Simulation summary

dielectric-dependent PBE0 run on a-Mg0.7Hf0.3O0.95N0.24 deposited on Si (remark: a learned potential made the glass; this method failed its lab check) finished: calculated insulator bandgap E_g = 4.646 eV
r²SCAN run on TiIr3/Si(110) Schottky junction finished: interfacial energy σ = 0.08 J/m²
r2SCAN+rVV10 run on tetragonal Nb3Si2(100)/tetragonal Si3Ge(110) [diamond structure (100)] stack (remark: this method failed a lab check: work of separation) finished: work of interfacial separation = 3.11 J/m²
r2SCAN+rVV10 run on Sn(100) on Ta-ended Ta2N(10−11) (ε-Fe2N structure) finished: work of separation (WoS) = 3.20 J/m², metal–substrate work of adhesion W_a (not exceeding 2σ_metal) = 1.19 J/m², contact angle (CA) = 0 degrees, interfacial distance = 1.67 Å
r2SCAN with HSE06 band edges run on FeB4/β-Ga2O3(001) Schottky junction (remark: this method failed its lab check) finished: electron barrier height = 0.20 eV, hole barrier height = 3.98 eV
r2SCAN+rVV10 with HSE06 band edges run on F-43m ZnTe(110) on P41212 SiO2(100) finished: valence band discontinuity ΔE_v (positive if higher in ZnTe) = 3.06 eV, conduction band discontinuity ΔE_c (positive if higher in ZnTe) = -2.46 eV
HSE06 with spin–orbit coupling run on AlP/In0.25Al0.75P on GaAs0.3125P0.6875(001) finished: conduction band discontinuity ΔE_c (positive if higher in In0.25Al0.75P) = 0.157 eV, valence band discontinuity ΔE_v (positive if higher in AlP) = -0.204 eV, calculated band gap of AlP = 2.180 eV, calculated band gap of In0.25Al0.75P = 2.133 eV
r2SCAN+rVV10 with HSE06 band edges run on WSi2N4/MoxW1−xSe2 (x = 0.25) heterobilayer (remark: this method failed a lab check: barrier for holes) finished: valence band discontinuity ΔE_v (positive if higher in Mo0.25W0.75Se2) = 0.375 eV